{"formula": "InRu6La2Si3", "sg": "Pmm2", "case": "Lu_La center (next to 2 In, 2 La, 12 Ru and 4 Si), 1 in every 4 substituted", "xc": "DFT (PBEsol)", "DOS within ~0.4 eV of EF [states/eV per atom]": 0.855}
{"formula": "CoMnLi2P2", "sg": "P-4m2", "xc": "optB88-vdW", "DOS within ~0.4 eV of EF [states/eV per atom]": 0.543}
{"formula": "HfZrTiN3", "sg": "P3m1", "case": "P substituting for N (next to 3 Hf and 3 Zr), 8.33% P", "xc": "DFT (r2SCAN)", "DOS within ~0.4 eV of EF [states/eV per atom]": 0.357}
{"formula": "titanium(II) selenide (TiSe)", "sg": "Pnma", "case": "neutral V_Se center, periodic cell with 32 atoms", "xc": "GFN1-xTB (tight binding)", "DOS within ~0.4 eV of EF [states/eV per atom]": 3.162}